AlClF(ads) → AlCl(ads) + F(ads) on Al-terminated γ-TiAl(110); harmonic transition-state theory on rev-vdW-DF2 (remark: this method missed its lab check on barriers); log10 of the forward rate constant in s⁻¹ at 200 °C: 7.2; log10 of the forward rate constant in s⁻¹ at 300 °C: 8.2; log10 of the forward rate constant in s⁻¹ at 400 °C: 8.9; base-10 logarithm of the per-site reverse rate constant in s⁻¹ at 300 °C and unit coverages: 11.0
SiH3SiH2SiH2* decomposition to SiH3SiH2* + SiH2* on an Si-terminated IrSi(011) slab with axes labelled so that b < a < c; harmonic transition-state theory on rev-vdW-DF2 (remark: this method missed its lab check on barriers; an adsorbate has partly split; a lower path, on which other bonds change too, may exist); log10 of the forward rate constant in s⁻¹ at 200 °C: 5.5; log10 of the forward rate constant in s⁻¹ at 300 °C: 6.9; log10 of the forward rate constant in s⁻¹ at 400 °C: 7.9; base-10 logarithm of the per-site reverse rate constant in s⁻¹ at 300 °C and unit coverages: -2.6
reaction CHCHC(C(C)(CH))CHCHC* → CHCHCCHCHC* + CHCC* on Ru(10-11); harmonic transition-state theory on optB88-vdW//rev-vdW-DF2 (remark: the same calculation in rev-vdW-DF2 missed its lab check on barriers); log10 of the forward rate constant in s⁻¹ at 200 °C: 3.8; log10 of the forward rate constant in s⁻¹ at 300 °C: 5.5; log10 of the forward rate constant in s⁻¹ at 400 °C: 6.7; base-10 logarithm of the per-site reverse rate constant in s⁻¹ at 300 °C and unit coverages: -1.4
the reaction SiH4* → SiH3* + H* on Si-terminated tetragonal MoSi2(112) precovered with 16.9 Si per nm², 1.24 nm² cell; harmonic transition-state theory on rev-vdW-DF2 (remark: this method missed its lab check on clean surfaces' barriers; the surface itself rearranges; the layer rearranges into a lower form than its reference; the layer has a lower arrangement that the search missed; counts from the reactant's rearranged layer); log10 of the forward rate constant in s⁻¹ at 200 °C: 8.0; log10 of the forward rate constant in s⁻¹ at 300 °C: 8.6; log10 of the forward rate constant in s⁻¹ at 400 °C: 9.0; base-10 logarithm of the per-site reverse rate constant in s⁻¹ at 300 °C and unit coverages: -1.7
elementary step SiClCH3* → SiCH3* + Cl* at the Co/Si-terminated (100) surface of CoSi; harmonic transition-state theory on RPBE//rev-vdW-DF2; log10 of the forward rate constant in s⁻¹ at 200 °C: 11.0; log10 of the forward rate constant in s⁻¹ at 300 °C: 11.3; log10 of the forward rate constant in s⁻¹ at 400 °C: 11.6; base-10 logarithm of the per-site reverse rate constant in s⁻¹ at 300 °C and unit coverages: 11.3
the reaction CHOH* → HCO* + H* on Mo(111); harmonic transition-state theory on optB88-vdW//rev-vdW-DF2 (remark: the same calculation in rev-vdW-DF2 missed its lab check on barriers); log10 of the forward rate constant in s⁻¹ at 200 °C: 10.5; log10 of the forward rate constant in s⁻¹ at 300 °C: 11.0; log10 of the forward rate constant in s⁻¹ at 400 °C: 11.3; base-10 logarithm of the per-site reverse rate constant in s⁻¹ at 300 °C and unit coverages: 1.9
*Rh(PF3) → *Rh + *PF3 on Rh(211); harmonic transition-state theory on optB88-vdW//rev-vdW-DF2 (remark: the same calculation in rev-vdW-DF2 missed its lab check on barriers; no saddle, as the path falls straight to the products); log10 of the forward rate constant in s⁻¹ at 200 °C: 11.0; log10 of the forward rate constant in s⁻¹ at 300 °C: 11.2; log10 of the forward rate constant in s⁻¹ at 400 °C: 11.4; base-10 logarithm of the per-site reverse rate constant in s⁻¹ at 300 °C and unit coverages: 10.7
the reaction W(cyclo[CCHCHCHCH])(Cp)* → W(Cp)* + cyclo[CCHCHCHCH]* on W(110); harmonic transition-state theory on optB88-vdW//rev-vdW-DF2 (remark: the same calculation in rev-vdW-DF2 missed its lab check on barriers); log10 of the forward rate constant in s⁻¹ at 200 °C: 3.2; log10 of the forward rate constant in s⁻¹ at 300 °C: 4.9; log10 of the forward rate constant in s⁻¹ at 400 °C: 6.1; base-10 logarithm of the per-site reverse rate constant in s⁻¹ at 300 °C and unit coverages: 9.7
the reaction Si(CH3)2* → SiCH3* + CH3* on Co(0001); harmonic transition-state theory on RPBE//rev-vdW-DF2; log10 of the forward rate constant in s⁻¹ at 200 °C: 5.3; log10 of the forward rate constant in s⁻¹ at 300 °C: 6.5; log10 of the forward rate constant in s⁻¹ at 400 °C: 7.4; base-10 logarithm of the per-site reverse rate constant in s⁻¹ at 300 °C and unit coverages: 7.1
the reaction (CH3)3CN* → CH3C(CH2)(CH3)N* + H* on Mo/N-terminated β-Mo2N(001); harmonic transition-state theory on r2SCAN+rVV10//rev-vdW-DF2 (remark: the same calculation in rev-vdW-DF2 missed its lab check on barriers); log10 of the forward rate constant in s⁻¹ at 200 °C: 5.0; log10 of the forward rate constant in s⁻¹ at 300 °C: 6.3; log10 of the forward rate constant in s⁻¹ at 400 °C: 7.3; base-10 logarithm of the per-site reverse rate constant in s⁻¹ at 300 °C and unit coverages: 4.9
reaction C2* → 2 C* on Si-terminated TiSi(210) (axes b < c < a); harmonic transition-state theory on RPBE//rev-vdW-DF2 (remark: the surface itself rearranges; only an estimate, as no saddle converged); log10 of the forward rate constant in s⁻¹ at 200 °C: -3.4; log10 of the forward rate constant in s⁻¹ at 300 °C: -0.4; log10 of the forward rate constant in s⁻¹ at 400 °C: 1.6; base-10 logarithm of the per-site reverse rate constant in s⁻¹ at 300 °C and unit coverages: 8.4
reaction Al(Me-amd)(C2H5)2* → Al(C2H5)2* + Me-amd* on Al-terminated RuAl(100), Me-amd: N,N'-dimethylacetamidinate; harmonic transition-state theory on RPBE//rev-vdW-DF2; log10 of the forward rate constant in s⁻¹ at 200 °C: 9.5; log10 of the forward rate constant in s⁻¹ at 300 °C: 10.2; log10 of the forward rate constant in s⁻¹ at 400 °C: 10.7; base-10 logarithm of the per-site reverse rate constant in s⁻¹ at 300 °C and unit coverages: 4.7; log10 γ at 300 °C, γ = reaction probability per gas-surface collision: -13.0
elementary step CF2C(O)CC(CF3)O* + * → CF3C(O)CC(CF)O* + F* on Cu(111); harmonic transition-state theory on optB88-vdW//rev-vdW-DF2 (remark: the same calculation in rev-vdW-DF2 missed its lab check on barriers); log10 of the forward rate constant in s⁻¹ at 200 °C: 5.6; log10 of the forward rate constant in s⁻¹ at 300 °C: 7.0; log10 of the forward rate constant in s⁻¹ at 400 °C: 7.9; base-10 logarithm of the per-site reverse rate constant in s⁻¹ at 300 °C and unit coverages: 6.3
elementary step CHCHCHC* → CHCHCC* + H* at the Al/Ir-terminated (110) surface of IrAl; harmonic transition-state theory on r2SCAN+rVV10//rev-vdW-DF2 (remark: the same calculation in rev-vdW-DF2 missed its lab check on barriers); log10 of the forward rate constant in s⁻¹ at 200 °C: 1.3; log10 of the forward rate constant in s⁻¹ at 300 °C: 3.3; log10 of the forward rate constant in s⁻¹ at 400 °C: 4.8; base-10 logarithm of the per-site reverse rate constant in s⁻¹ at 300 °C and unit coverages: 0.2
the reaction Al(C2H5)3* → Al(C2H5)2* + C2H5* on Al-terminated θ-CuAl2(001) precovered with 2.2 acac per nm², 1.83 nm² cell, acac: acetylacetonate; harmonic transition-state theory on r2SCAN+rVV10//rev-vdW-DF2 (remark: the same calculation in rev-vdW-DF2 missed its lab check on clean surfaces' barriers; the surface itself rearranges; the layer rearranges into a higher form than its reference, and a lower one may exist; the layer has a lower arrangement that the search missed; only an estimate, as no saddle converged; may be too fast, as any rise to the separated fragments isn't counted); log10 of the forward rate constant in s⁻¹ at 200 °C: 6.3; log10 of the forward rate constant in s⁻¹ at 300 °C: 7.2; log10 of the forward rate constant in s⁻¹ at 400 °C: 7.8
the reaction CH2NH* → CH2* + NH* on Si-terminated ZrSi2(021) (axes c < a < b); harmonic transition-state theory on r2SCAN+rVV10//rev-vdW-DF2 (remark: the same calculation in rev-vdW-DF2 missed its lab check on barriers); log10 of the forward rate constant in s⁻¹ at 200 °C: 4.2; log10 of the forward rate constant in s⁻¹ at 300 °C: 5.8; log10 of the forward rate constant in s⁻¹ at 400 °C: 7.0; base-10 logarithm of the per-site reverse rate constant in s⁻¹ at 300 °C and unit coverages: -4.3; log10 γ at 300 °C, γ = reaction probability per gas-surface collision: 0.0
elementary step CH2NH* → CHNH* + H* at the Al/Co-terminated (110) surface of CoAl; harmonic transition-state theory on rev-vdW-DF2 (remark: this method missed its lab check on barriers); log10 of the forward rate constant in s⁻¹ at 200 °C: 13.0; log10 of the forward rate constant in s⁻¹ at 300 °C: 13.1; log10 of the forward rate constant in s⁻¹ at 400 °C: 13.1; base-10 logarithm of the per-site reverse rate constant in s⁻¹ at 300 °C and unit coverages: 7.4; log10 γ at 300 °C, γ = reaction probability per gas-surface collision: 0.0
SiH* → H* + Si* on the Si-terminated (10-12) surface of NbSi2; harmonic transition-state theory on RPBE//rev-vdW-DF2; log10 of the forward rate constant in s⁻¹ at 200 °C: 5.9; log10 of the forward rate constant in s⁻¹ at 300 °C: 7.2; log10 of the forward rate constant in s⁻¹ at 400 °C: 8.2; base-10 logarithm of the per-site reverse rate constant in s⁻¹ at 300 °C and unit coverages: 7.4
Si2H6(ads) → SiH3SiH2(ads) + H(ads) on HfSi(210) (Si termination, b < c < a setting); harmonic transition-state theory on r2SCAN+rVV10//rev-vdW-DF2 (remark: the same calculation in rev-vdW-DF2 missed its lab check on barriers); log10 of the forward rate constant in s⁻¹ at 200 °C: 11.0; log10 of the forward rate constant in s⁻¹ at 300 °C: 11.4; log10 of the forward rate constant in s⁻¹ at 400 °C: 11.8; base-10 logarithm of the per-site reverse rate constant in s⁻¹ at 300 °C and unit coverages: 6.6; log10 γ at 300 °C, γ = reaction probability per gas-surface collision: 0.0
reaction SiH2F* → SiH2* + F* on Ru/Si-terminated CsCl-type RuSi(110); harmonic transition-state theory on r2SCAN+rVV10//rev-vdW-DF2 (remark: the same calculation in rev-vdW-DF2 missed its lab check on barriers); log10 of the forward rate constant in s⁻¹ at 200 °C: 2.2; log10 of the forward rate constant in s⁻¹ at 300 °C: 4.2; log10 of the forward rate constant in s⁻¹ at 400 °C: 5.4; base-10 logarithm of the per-site reverse rate constant in s⁻¹ at 300 °C and unit coverages: 13.0
reaction Rh(acac)3* → Rh(CH3C(O)CHC(CH2)O)(acac)2* + H* on Si-terminated MnP-type RhSi(011) (axes b < a < c), acac: acetylacetonate; harmonic transition-state theory on r2SCAN+rVV10//rev-vdW-DF2 (remark: the same calculation in rev-vdW-DF2 missed its lab check on barriers; the barrier may be too low, as DFT didn't follow the whole path); log10 of the forward rate constant in s⁻¹ at 200 °C: 5.1; log10 of the forward rate constant in s⁻¹ at 300 °C: 6.4; log10 of the forward rate constant in s⁻¹ at 400 °C: 7.3; base-10 logarithm of the per-site reverse rate constant in s⁻¹ at 300 °C and unit coverages: -13.2; log10 γ at 300 °C, γ = reaction probability per gas-surface collision: 0.0
the reaction H2* → 2 H* on Ir(211); harmonic transition-state theory on r2SCAN+rVV10//rev-vdW-DF2 (remark: the same calculation in rev-vdW-DF2 missed its lab check on barriers; it probably has a faster way to split; the saddle is mainly another motion than the bond's breaking); log10 of the forward rate constant in s⁻¹ at 200 °C: 11.0; log10 of the forward rate constant in s⁻¹ at 300 °C: 11.0; log10 of the forward rate constant in s⁻¹ at 400 °C: 11.0; base-10 logarithm of the per-site reverse rate constant in s⁻¹ at 300 °C and unit coverages: -1.4; log10 γ at 300 °C, γ = reaction probability per gas-surface collision: -0.6
reaction Mo(N(CH3)2)2* + H* → Mo(N(CH3)2)* + HN(CH3)2* on Si-terminated Mo3Si(110); harmonic transition-state theory on RPBE//rev-vdW-DF2 (remark: the saddle is only one stage's, and another may be higher; DFT didn't follow the whole path); log10 of the forward rate constant in site⁻¹ s⁻¹ at 200 °C and unit coverages: 6.6; log10 of the forward rate constant in site⁻¹ s⁻¹ at 300 °C and unit coverages: 8.1; log10 of the forward rate constant in site⁻¹ s⁻¹ at 400 °C and unit coverages: 9.2; base-10 logarithm of the per-site reverse rate constant in s⁻¹ at 300 °C and unit coverages: 7.8
elementary step Ti(NH2)I* → Ti(NH)I* + H* at the N/Ti-terminated (100) surface of TiN; harmonic transition-state theory on optB88-vdW//rev-vdW-DF2 (remark: the same calculation in rev-vdW-DF2 missed its lab check on barriers; the barrier may be too low, as DFT didn't follow the whole path); log10 of the forward rate constant in s⁻¹ at 200 °C: 5.5; log10 of the forward rate constant in s⁻¹ at 300 °C: 6.8; log10 of the forward rate constant in s⁻¹ at 400 °C: 7.7; base-10 logarithm of the per-site reverse rate constant in s⁻¹ at 300 °C and unit coverages: 10.1
surface reaction TiF4(ads) + AlCl2(ads) → AlCl2F(ads) + TiF3(ads) on Al-terminated Al3Ti(110); harmonic transition-state theory on r2SCAN+rVV10//rev-vdW-DF2 (remark: the same calculation in rev-vdW-DF2 missed its lab check on barriers); log10 of the forward rate constant in site⁻¹ s⁻¹ at 200 °C and unit coverages: 6.3; log10 of the forward rate constant in site⁻¹ s⁻¹ at 300 °C and unit coverages: 7.4; log10 of the forward rate constant in site⁻¹ s⁻¹ at 400 °C and unit coverages: 8.2
adsorbed-state dissociation Ni(CH3C(O)CC(CH3)O)* → Ni* + CH3C(O)CC(CH3)O* on NiAl(110) terminated by both Al and Ni; harmonic transition-state theory on optB88-vdW//rev-vdW-DF2 (remark: the same calculation in rev-vdW-DF2 missed its lab check on barriers; no saddle was found on the path); log10 of the forward rate constant in s⁻¹ at 200 °C: 9.7; log10 of the forward rate constant in s⁻¹ at 300 °C: 10.4; log10 of the forward rate constant in s⁻¹ at 400 °C: 11.0; base-10 logarithm of the per-site reverse rate constant in s⁻¹ at 300 °C and unit coverages: 11.6
the reaction SiCl3OCH3* → CH3O* + SiCl3* on Si-terminated TaSi2(10-12); harmonic transition-state theory on RPBE//rev-vdW-DF2 (remark: DFT didn't follow the whole path; the reactant is unbound in this method, so this means little); log10 of the forward rate constant in s⁻¹ at 200 °C: 2.2; log10 of the forward rate constant in s⁻¹ at 300 °C: 3.7; log10 of the forward rate constant in s⁻¹ at 400 °C: 4.8
surface reaction CH2CCHC(CH2)OH* → CH2CCHC(CH2)O* + H* on the Si-terminated PtSi(011) surface (axes b < a < c); harmonic transition-state theory on optB88-vdW//rev-vdW-DF2 (remark: the same calculation in rev-vdW-DF2 missed its lab check on barriers; the barrier may be too low, as DFT didn't follow the whole path); log10 of the forward rate constant in s⁻¹ at 200 °C: 6.7; log10 of the forward rate constant in s⁻¹ at 300 °C: 7.5; log10 of the forward rate constant in s⁻¹ at 400 °C: 8.0; base-10 logarithm of the per-site reverse rate constant in s⁻¹ at 300 °C and unit coverages: 0.3; log10 γ at 300 °C, γ = reaction probability per gas-surface collision: 0.0
elementary step TaH(CH3)3Cl* + * → Ta(CH3)3Cl* + H* on Al3Ta(110) with Al termination; harmonic transition-state theory on RPBE//rev-vdW-DF2; log10 of the forward rate constant in s⁻¹ at 200 °C: 8.1; log10 of the forward rate constant in s⁻¹ at 300 °C: 9.0; log10 of the forward rate constant in s⁻¹ at 400 °C: 9.7; base-10 logarithm of the per-site reverse rate constant in s⁻¹ at 300 °C and unit coverages: 9.1
CCHCHCHCC(a) → CCHCHCHC(a) + C(a), Al3Sc(111), Al/Sc termination; harmonic transition-state theory on r2SCAN+rVV10//rev-vdW-DF2 (remark: the same calculation in rev-vdW-DF2 missed its lab check on barriers); log10 of the forward rate constant in s⁻¹ at 200 °C: 6.9; log10 of the forward rate constant in s⁻¹ at 300 °C: 7.9; log10 of the forward rate constant in s⁻¹ at 400 °C: 8.7
the reaction Ti(N(CH3)2)* → Ti(CH3NCH2)* + H* on Si/Ti-terminated Ti5Si3(0001); harmonic transition-state theory on RPBE//rev-vdW-DF2 (remark: the program warned about an electronic state; its magnetic state may differ from rev-vdW-DF2's); log10 of the forward rate constant in s⁻¹ at 200 °C: 12.7; log10 of the forward rate constant in s⁻¹ at 300 °C: 12.7; log10 of the forward rate constant in s⁻¹ at 400 °C: 12.8
reaction cyclo[CCCHCHCH]* → CHCHCHCC* on Ni/Si-terminated NiSi(111) precovered with 13.0 Si per nm², in-plane cell area 1.16 nm²; harmonic transition-state theory on optB88-vdW//rev-vdW-DF2 (remark: the same calculation in rev-vdW-DF2 missed its lab check on clean surfaces' barriers; the surface itself rearranges); log10 of the forward rate constant in s⁻¹ at 200 °C: -8.2; log10 of the forward rate constant in s⁻¹ at 300 °C: -4.5; log10 of the forward rate constant in s⁻¹ at 400 °C: -1.9; log10(k_rev/s⁻¹) at 300 °C: 4.0